Computed values

formula  symmetry  experiment  theory  remark  formation energy from the elements [eV per atom]
TiTa3C4  Pm-3m  -  DFT-PBE  doubtful: it includes the strain energy of another functional's geometry  -0.76
WMoCSi  Pmm2  -  DFT-PBE  -  0.02
Bi2Pb2Te5  Cm  Bi2Pb2Te5 (P-3m1): formation enthalpy = -225 kJ/mol  DFT-PBEsol  -  -0.22
ordered InSe0.75S0.25  P-6m2  -  r2SCAN+D4  doubtful: it includes the strain energy of another functional's geometry  -0.68
NaInO  P4/mmm  -  DFT (LDA)  -  -1.21
Pd3CoSi8  Cmmm  -  PET-OMat-S (machine-learned potential)  -  -0.27
Al2WTi  Pmmm  -  TPSS  -  -0.23
Zn5MgTe6  Pmm2  -  PBE+D2  doubtful: it includes the strain energy of another functional's geometry  -0.43
beta-ThSi2  -  formation enthalpy = -174.1 kJ/mol, or -0.6015 eV/atom (hexagonal, 298 K)  PET-OMat-S (machine-learned potential)  -  -0.62
B5NP4  Cm  -  PET-OMat-S (machine-learned potential)  -  -0.36
SnGeSiN4  Pm  -  PBE+D3(BJ)  doubtful: it includes the strain energy of another functional's geometry  -0.26
In2NiCo  P4/mmm  -  DFT-PBEsol  -  -0.01
TiZrMg2O6  P4/mmm  -  DFT-PBEsol  -  -2.58
VNbTaN3  P3m1  -  PW91  doubtful: it includes the strain energy of another functional's geometry  -1.33
Co3Tm2B6  Cmmm  -  DFT-PBE  -  -0.57
Ga2Zn2Ca  P4/nmm  -  DFT-PBE  -  -0.34